Calculated properties

r2SCAN gives the nickel platinum germanide NiPt3Ge4 (space group Pm) an unscreened Drude plasma frequency ħω_p of 4.24 eV, a lowest principal unscreened plasma frequency of 3.69 eV, a lowest plasmon energy of 18.83 eV, a solar absorptance of an opaque sample of 45 %, a visible light transmittance of a 10 nm film of 20 % and a bandwidth of hyperbolic dispersion of 0.00 eV.
r2SCAN+U gives PbCo(SeO4)2 (space group C2/m) a number of 6s electrons per lead atom in filled states of 1.9, a Pb 6s-band center vs. VBM (occupied states) of -5.52 eV, a number of 6p electrons per lead atom in filled states of 0.8, a Pb 6p-band center vs. VBM (occupied states) of -3.96 eV, a number of 3d electrons per cobalt atom in filled states of 7.2 and a Co 3d-band center vs. VBM (occupied states) of -2.24 eV.
r2SCAN gives SrAuZn2Ge (space group I4mm) an interband contribution to ε2 at 3 eV of 17 and an interband contribution to ε2 at 5 eV of 5.9.
r2SCAN gives 151Eu Mössbauer spectroscopy of europium platinum antimonide EuPtSb (space group Pnma) a europium isomer shift referenced to EuF3 of -8.5 mm/s.